DFT results

1. 4H-SiC (P63mc) with N on 2.78% of the Si sites (1.3×10²¹ cm⁻³), periodic array of neutral dopants, site beside 4 C (quasi-cubic), at the undoped r2SCAN lattice, site symmetry m, no spin-orbit coupling: r2SCAN (remark: not checked against measurements; another form is close in energy, and other methods may prefer it; the valence band edge is ill-defined) calculated mean energy of the majority-spin N p level in the gap (above the valence band edge) 0.94 eV, calculated bottom of the majority-spin N p level in the gap (above the valence band edge) 0.67 eV, calculated top of the majority-spin N p level in the gap (above the valence band edge) 1.09 eV, filling of the majority-spin N p level in the gap 100 %, share on N of the majority-spin N p level in the gap 35 %
2. 4H polytype of SiC (P6₃mc) in which nitrogen occupies 1.56% of the silicon sites (7.6×10²⁰ dopants per cm³), ordered array of neutral impurities on quasi-cubic (k) sites, 4 nearest-neighbor C, pure host's r2SCAN lattice, local symmetry C1h, spin-orbit coupling neglected: HSE06 on r²SCAN geometries (remark: not checked against measurements; another form is close in energy, and other methods may prefer it; the valence band edge is ill-defined) calculated mean energy of the majority-spin N p level in the gap (above the valence band edge) 0.88 eV, calculated bottom of the majority-spin N p level in the gap (above the valence band edge) 0.76 eV, calculated top of the majority-spin N p level in the gap (above the valence band edge) 0.98 eV, filling of the majority-spin N p level in the gap 100 %, share on N of the majority-spin N p level in the gap 34 %
3. 3C-SiC (F-43m) with N on 3.12% of the Si sites (1.5×10²¹ cm⁻³), periodic array of neutral dopants, at the undoped r2SCAN lattice, site symmetry 3m, no spin-orbit coupling: LAK on r²SCAN geometries (remark: not checked against measurements; the valence band edge is ill-defined) calculated mean energy of the majority-spin N p level in the gap (above the valence band edge) 1.12 eV, calculated bottom of the majority-spin N p level in the gap (above the valence band edge) 0.93 eV, calculated top of the majority-spin N p level in the gap (above the valence band edge) 1.25 eV, filling of the majority-spin N p level in the gap 100 %, share on N of the majority-spin N p level in the gap 36 %
4. heavily nitrogen-doped 3C-SiC (F-43m, doping concentration 3.0×10²¹ cm⁻³, 6.25% Si-site substitution), ordered doping, neutral 3m-symmetry centers, lattice parameters constrained to undoped r2SCAN values, excluding spin-orbit coupling: LAK on r²SCAN geometries (remark: not checked against measurements; the valence band edge is ill-defined) calculated mean energy of the majority-spin N p level in the gap (above the valence band edge) 1.17 eV, calculated bottom of the majority-spin N p level in the gap (above the valence band edge) 0.92 eV, calculated top of the majority-spin N p level in the gap (above the valence band edge) 1.41 eV, filling of the majority-spin N p level in the gap 100 %, share on N of the majority-spin N p level in the gap 36 %
5. 3C-SiC (space group F-43m) with 0.926% of the Si atoms replaced by N (4.5×10²⁰ cm⁻³), ordered doping, neutral 3m-symmetry centers, lattice parameters constrained to undoped r2SCAN values, excluding spin-orbit coupling: LAK on r²SCAN geometries (remark: not checked against measurements) calculated mean energy of the majority-spin N p level in the gap (above the valence band edge) 1.11 eV, calculated bottom of the majority-spin N p level in the gap (above the valence band edge) 1.06 eV, calculated top of the majority-spin N p level in the gap (above the valence band edge) 1.12 eV, filling of the majority-spin N p level in the gap 100 %, share on N of the majority-spin N p level in the gap 36 %